First-principles data

Calculations on a tetragonal ThHfSi2O8(100) slab (I-4m2, No. 119) (t_film = 6.9 Å) with r²SCAN+rVV10 yield an ionization potential of 7.3 eV.